r²SCAN predicts that Y2Cr3O12 (yttrium chromate(VI)) (P-1) has a theoretical direct gap Eg^dir of 2.27 eV.
r2SCAN+rVV10 predicts that KBiCl4 (C2/c) has an electron occupation of the 3p subshell per potassium atom of 6.0, a centroid of the occupied K 3p PDOS (E_VBM = 0) of -11.58 eV, an electron occupation of the 6s subshell per bismuth atom of 2.0, a centroid of the occupied Bi 6s PDOS (E_VBM = 0) of -8.70 eV, an electron occupation of the 6p subshell per bismuth atom of 1.8 and an electron occupation of the 3p subshell per chlorine atom of 5.5.
r²SCAN predicts that the Sr-Rh-Ga compound Sr2RhGa7 (P-4m2) has a first-neighbor distance r(Ga–Ga) of 2.55 Å, a distance between the nearest rhodium and gallium atoms of 2.55 Å and a distance between the nearest strontium and gallium atoms of 3.31 Å.
HSE gives Li2PbSnCl6 (R3) a theoretical VBM–CBM gap of 4.41 eV.
HSE predicts that Zr2TiPd4As4 (zirconium titanium palladium arsenide) (Pm) has a theoretical VBM–CBM gap of 0.00 eV.
r2SCAN+U predicts that MgFe2Cr3O8 (magnesium iron chromium oxide) (Cm) has an average QTAIM atomic volume of Mg of 5.3 Å³, an average QTAIM atomic volume of Fe of 9.5 Å³, an average QTAIM atomic volume of Cr of 7.7 Å³ and an average QTAIM atomic volume of O of 12.6 Å³.
r²SCAN predicts that LiNpNSe (R-3m) has an atomic volume of 17.4 Å^3/atom.
HSE predicts that NaB6C6N12H30I (R-3) has a theoretical VBM–CBM gap of 5.35 eV.
r2SCAN+U gives Mn4OF6 (P63mc) a Curie–Weiss θ of -160 K.
r2SCAN with spin–orbit coupling gives BeGeNa2S4 (I-4) a r2SCAN gap with SOC of 3.32 eV.
r2SCAN+rVV10 gives C15H18Br3ClO3 (C2) an atomic volume of 10.8 Å^3/atom.
r²SCAN gives the Ca-Ir-Pt compound Ca2Ir2Pt (Immm) a hyperbolic window width of 0.79 eV and an average interband contribution to Im(ε) in the 800–2500 nm range of 14.